First-principles data

formula & symmetry & functional & remark & mixing energy relative to Ti₃MoCu₂ and Ti₃MoNi₂ in the P4/mmm structure [meV per atom] \\
\hline
Ti3MoCuNi & I4/mmm & AM05 & doubtful: it includes the strain energy of another functional's geometry & 3.126 \\